Computed values

InGaZnO₄ (amorphous, quench rate = 3 K/ps), In atom (bonded to 5 O; to 6 O without the defect; 3.60 Å from the defect) at interstitial H (charge -1; as a hydroxyl; nearest metals Ga at 2.4 Å, Ga at 2.5 Å, Zn at 2.5 Å, Ga at 2.8 Å and In at 2.8 Å) by r2SCAN (remark: not checked against measurements; a learned potential made the glass; the structure isn't a minimum in HSE06; metals trap two of the electrons, and in HSE06 such forms are almost never as stable as charge +1; includes a lasting rearrangement of the glass; without the cell's charged background, about 0.2 eV higher per unit of positive charge; with the core hole its sign may differ) -> initial-state ΔBE(In 1s) vs. the In mean in the defect-free film 0.45 eV, initial-state In 1s core-level binding energy shift relative to the same atom in the defect-free structure 0.64 eV